First-principles data

- Sc3RuLiAg (space group I4/mmm, no. 139): r²SCAN near-Fermi-level density of states (DOS, window half-width ≈ 0.4 eV) 0.717 states/eV per atom, highest zone-center phonon frequency of the computed cell 372.4 cm-1, formation energy referenced to the P4/mmm phases of Sc3RuAg2 and Sc3RuLi2 -28.19 meV/atom
- V6MoW3 (space group Amm2, no. 38): HSEsol near-Fermi-level density of states (DOS, window half-width ≈ 0.4 eV) 0.807 states/eV per atom, formation energy referenced to the I4/mmm phases of V3W2 and V3Mo2 1.700 meV/atom
- La2Fe2AlSiC (space group Cm, no. 8): OFR2 near-Fermi-level density of states (DOS, window half-width ≈ 0.4 eV) 0.519 states/eV per atom
- BaPtSn3 (space group I4mm, no. 107): HSE near-Fermi-level density of states (DOS, window half-width ≈ 0.4 eV) 0.291 states/eV per atom
- ScNiAl2 (space group P4/mmm): vdW-DF-C09 near-Fermi-level density of states (DOS, window half-width ≈ 0.4 eV) 0.677 states/eV per atom
- Cd3N2 (space group C2/m, no. 12), in the Ca3N2 lattice: optPBE-vdW near-Fermi-level density of states (DOS, window half-width ≈ 0.4 eV) 0.225 states/eV per atom
- In6N2P2SbAs (space group P1, no. 1): HSE near-Fermi-level density of states (DOS, window half-width ≈ 0.4 eV) 0.038 states/eV per atom
- SnGeO3 (space group R3m, no. 160): rSCAN near-Fermi-level density of states (DOS, window half-width ≈ 0.4 eV) 0.188 states/eV per atom
- BaPd2Sn2 (space group P-1, no. 2): DFT-LDA near-Fermi-level density of states (DOS, window half-width ≈ 0.4 eV) 0.519 states/eV per atom
- Ni9InSb2 (space group P-3m1): r²SCAN near-Fermi-level density of states (DOS, window half-width ≈ 0.4 eV) 0.658 states/eV per atom
- YHfIr2 (space group P4/mmm, no. 123): r2SCAN+SOC near-Fermi-level density of states (DOS, window half-width ≈ 0.4 eV) 0.593 states/eV per atom
- Ca4Ir2InGaN2 (space group I4/mmm): r²SCAN near-Fermi-level density of states (DOS, window half-width ≈ 0.4 eV) 0.440 states/eV per atom, highest zone-center phonon frequency of the computed cell 851.2 cm-1
- HfTiNi4 (space group F-43m, no. 216): r²SCAN near-Fermi-level density of states (DOS, window half-width ≈ 0.4 eV) 1.017 states/eV per atom
- BaCaIn2AsP (space group C2/m, no. 12), in the BaCaAg2AsP lattice: optB86b-vdW near-Fermi-level density of states (DOS, window half-width ≈ 0.4 eV) 0.304 states/eV per atom
- VAu (space group P2/m, no. 10): HSE (remark: doubtful: the cells may differ in a second way, such as a distortion that only some of them made, so their differences needn't come from the stated change) near-Fermi-level density of states (DOS, window half-width ≈ 0.4 eV) 0.592 states/eV per atom, highest zone-center phonon frequency of the computed cell 257.4 cm-1
- Ta2Ru3 (space group Fmmm, no. 69): r2SCAN+D3(BJ)-ATM near-Fermi-level density of states (DOS, window half-width ≈ 0.4 eV) 0.605 states/eV per atom